DFT results

compound & symmetry & case & method & remark & result \\
\hline
MgLa$_{2}$GeO$_{6}$ & R-3, rhombohedral & Au$_\text{Mg}$ defect, 1 in 7 & PBEsol+SOC & - & net spin moment of the cell 0.953 μB; largest spin moment on one atom 0.464 μB; largest orbital moment on one atom, in size 0.307 μB \\
Cd$_{5}$Hg$_{2}$S$_{6}$Se & Imm2, orthorhombic & Mn$_\text{Cd}$ defect (site 3 of 5), 1 in 10 & DFT-PBEsol & - & net spin moment of the cell 5 μB; largest spin moment on one atom 4.137 μB \\
CsRbHgSn & Amm2 & neutral Hg vacancy, 32-atom cell & DFT (LDA) & doubtful & net spin moment of the cell 0.000 μB \\
t-ZrO$_{2}$ & - & Au$_\text{Zr}$ defect, 1 in 16 & vdW-DF-cx & - & net spin moment of the cell 1 μB; largest spin moment on one atom 0.347 μB \\
LaPd$_{2}$F$_{8}$ & C2/m, monoclinic & Rh$_\text{Pd}$ defect, 1 in 6 & DFT-HSE06 & - & net spin moment of the cell 0.000 μB; largest spin moment on one atom 0.427 μB \\
BaCu$_{3}$O$_{4}$ & Cmmm, orthorhombic & Bi$_\text{Cu}$ defect (site 2 of 2), 1 in 12 & DFT-r2SCAN & doubtful: the moment doesn't fit the electron count, so bands are partly filled on this k-mesh & net spin moment of the cell 3.6 μB; largest spin moment on one atom 0.557 μB \\
Ru$_{7}$Ir$_{3}$ & P-6m2, hexagonal & Fe$_\text{Ru}$ defect (site 4 of 4), 4.76% Fe & rVV10 & doubtful & net spin moment of the cell 1.22 μB \\
CaPS$_{3}$ & P2$_{1}$/c, monoclinic & C$_\text{P}$ defect, 1 in 8 & DFT-PBEsol & - & net spin moment of the cell 1 μB; largest spin moment on one atom 0.172 μB \\
FrTl$_{2}$Cl$_{3}$ & I4/mmm, tetragonal & neutral Va$_\text{Cl}$ defect (next to 1 Fr and 5 Tl), 30-atom cell & SOGGA & - & net spin moment of the cell 0.999 μB; largest spin moment on one atom 0.096 μB \\
Rb2ThPbS4 & P2/m & neutral Pb-on-Th antisite, 32-atom cell & DD-r²SCANH & doubtful & net spin moment of the cell 2 μB \\
SiO$_{2}$ & P6$_{3}$22, hexagonal & Na$_\text{Si}$ defect, 1 in 12 & DFT-PBEsol & - & net spin moment of the cell 3 μB; largest spin moment on one atom 0.503 μB \\
CrSbSe & P2$_{1}$3, cubic & neutral Sb$_\text{Se}$ defect, 24-atom cell & DFT-r2SCAN & doubtful: the moment doesn't fit the electron count, so bands are partly filled on this k-mesh & net spin moment of the cell 24.24 μB; largest spin moment on one atom 3.202 μB \\
Al7P2AsSb4 & R3m & Sn substituting for Sb (site 1 of 4), 1 in 16 & DFT-PBEsol & doubtful: the moment doesn't fit the electron count, so bands are partly filled on this k-mesh & net spin moment of the cell 0.556 μB; largest spin moment on one atom 0.080 μB \\
In$_{7}$AlP$_{4}$As$_{4}$ & Pm, monoclinic & neutral Va$_\text{In}$ defect (site 7 of 7), 32-atom cell & DFT (LDA) & doubtful: the moment doesn't fit the electron count, so bands are partly filled on this k-mesh & net spin moment of the cell 0.862 μB; largest spin moment on one atom 0.279 μB \\
Mg3VO4 & Cmmm & Ta substituting for V, 1 in 4 & r²SCAN+rVV10 & - & net spin moment of the cell 0.000 μB; largest spin moment on one atom 2.302 μB \\
TiSi$_{4}$C$_{5}$ & Cm, monoclinic & P$_\text{Si}$ defect (site 4 of 4), 1 in 12 & mBJ & doubtful & net spin moment of the cell 0.958 μB \\
Sr$_{2}$MnSi$_{2}$O$_{7}$ & P-42$_{1}$m, tetragonal & neutral Va$_\text{Si}$ defect, 48-atom cell & DFT-PBEsol & - & net spin moment of the cell 16 μB; largest spin moment on one atom 3.252 μB \\
HfGeO$_{4}$ & I4$_{1}$/a, tetragonal & Zn$_\text{Ge}$ defect, 1 in 4 & N12 & - & net spin moment of the cell 2 μB; largest spin moment on one atom 0.288 μB \\
CaAlAsO & P6$_{3}$mc, hexagonal & neutral Al$_\text{i}$ defect, 32-atom cell & DFT (LDA) & doubtful & net spin moment of the cell 0.418 μB; largest spin moment on one atom 0.092 μB \\
cubic BaSnO3 & Pm-3m & Gd substituting for Ba, 25% Gd & DFT-PBEsol & doubtful & net spin moment of the cell 6.844 μB; largest spin moment on one atom 6.860 μB \\
Ba$_{3}$SrTa$_{2}$O$_{9}$ & P6$_{3}$/m, hexagonal & Cl$_\text{O}$ defect (5-fold site), 1 in 18 & BLYP & doubtful & net spin moment of the cell 0.001 μB; largest spin moment on one atom 0.000 μB \\
KNaGdTaO$_{5}$ & P4/nmm, tetragonal & Se$_\text{O}$ defect (6-fold site), 1 in 20 & DFT-r2SCAN & - & net spin moment of the cell 28 μB; largest spin moment on one atom 6.746 μB \\
LaCrF6 & Fm-3m & neutral Cr-on-La antisite, 32-atom cell & DFT-r2SCAN & - & net spin moment of the cell 15 μB; largest spin moment on one atom 2.690 μB \\
CaFeOSe & Pnma, orthorhombic & neutral Fe$_\text{i}$ defect, 32-atom cell & DFT-r2SCAN & - & net spin moment of the cell 2 μB; largest spin moment on one atom 3.281 μB \\